[r2SCAN+rVV10] bare (110) face of tungsten, reaction HfCpCl3 → C5H4Cl3Hf* + H* (by C-H scission; HfCpCl3 = trichloro(cyclopentadienyl)hafnium), 1.13 nm² cell: dTS(C–H) of the bond cleaved in the reaction = 1.53 angstrom, lower bound on the magnitude of the imaginary vibrational frequency at the transition state = 933 cm^-1